Calculated properties

one-shot HSE06 on r2SCAN+rVV10 orbitals and geometries predicts that a free-standing (0001) film of 6 cation layers cut from hexagonal (P-3m1) La2O3 (indexed on a 3.9 × 3.9 × 6.1 Å cell, 2×2 cell, bare, doped with 2 N for O and 1 O vacancy per 53 Å² cell, dopants in the second cation layer) (remark: not checked against measurements; the k-mesh can miss a band edge) has a depth of the valence band maximum below the vacuum level of the face near the dopants of 4.38 eV, an ionisation potential of the surface furthest from the dopants of 4.85 eV, an E_EA at the dopant-side face of 1.60 eV, an E_vac − E_CBM at the far surface of 2.07 eV and a calculated bandgap (counting any surface states) of 2.8 eV.

RPBE//rev-vdW-DF2 gives the reaction MoH2Cp2* → MoH2(Cp)* + (Cp)* on Mo(321) precovered with 1.8 (Cp) per nm² (1.67 nm² cell) (remark: an adsorbate's ring lies on the surface, and has nearly left its metal; an adsorbed state may be short-lived; it may split as it lands; the barrier may be far too high, as the path may not begin at the reactant's lowest pose) an activation energy from the adsorbed reactant of 0.36 eV.

DD-PBE0 on HSE06 geometries gives the Zr_Al–Ti_Al pair in aluminum nitride (charge -1, spin 1/2, about Cs symmetry, nucleus: Zr with 5 N at 2.09 to 2.59 Å, part of the defect and with the most spin) (remark: hardly checked against measurements for such a metal; the ground state is unsure; the orbital term is left out, and may be large; the isotropic part lacks core polarization) an axial hyperfine parameter b of ⁹¹Zr (defined by A∥ = a + 2b) of 5.87 MHz.

HSE06 predicts that oxygen-vacancy–hydrogen complex near the interface of an amorphous HfO2 film on amorphous SiO2 (5.5 Å into the amorphous SiO2 from interface 1) (remark: one site in one model) has a net spin moment of the cell at charge 0 of 1 μ_B, a shortest bond distance from the H atom, to a neighbouring Si, charge state 0 of 1.475 angstrom, a q_IAO(H), charge state 0 of -0.17 e and a largest atomic Hirshfeld spin population, on Si, charge state 0 of 0.45 μ_B.